DFT results

* V5B2P [I4/mcm], neutral H interstitial, 32-atom cell: r²SCAN largest shift of a host atom 0.021 Å
* tetragonal Zr₃PbO₈ [I-42m], neutral O vacancy defect (3-fold site), 24 atoms/cell: HSE06 largest shift of a host atom 0.790 Å